Calculated properties

With r2SCAN+SOC, we obtain for ordered ZrSb$_{0.5}$P$_{0.5}$ (11-20) (P6$_3$/mmc, #194) (9.5-Å-thick slab) a work function of 4.1 eV.

With r2SCAN, we obtain for Ru$_3$Pt$_2$Ni (010) (Cm, #8) (5.4-Å-thick slab) a net moment of 0.6 μB/atom.